Computed values

Crystal & Functional & Remark & Result \\
\hline
HBr* → Br* + H* on Mo(111) & harmonic transition-state theory on rev-vdW-DF2 & this method missed its lab check on barriers; the saddle is mainly another motion than the bond's breaking & log10 of the forward rate constant in s⁻¹ at 200 °C 12.4; log10 of the forward rate constant in s⁻¹ at 300 °C 12.5; log10 of the forward rate constant in s⁻¹ at 400 °C 12.6; log₁₀(k_−1/s⁻¹), reverse step, per site with θ = 1 for each reacting adsorbate, T = 300 °C -9.0; log10 γ at 300 °C, γ = reaction probability per gas-surface collision 0.0 \\
reaction Ru(Cp)* + H* → Ru* + CpH* on Ru(10-11) & harmonic transition-state theory on rev-vdW-DF2 & this method missed its lab check on barriers; the path may rise further; only an estimate, as no saddle converged & lg(kf/s⁻¹) at 200 °C, site-normalised, unit coverages -12.1; lg(kf/s⁻¹) at 300 °C, site-normalised, unit coverages -8.0; lg(kf/s⁻¹) at 400 °C, site-normalised, unit coverages -5.1; log₁₀(k_−1/s⁻¹), reverse step, per site with θ = 1 for each reacting adsorbate, T = 300 °C -2.6 \\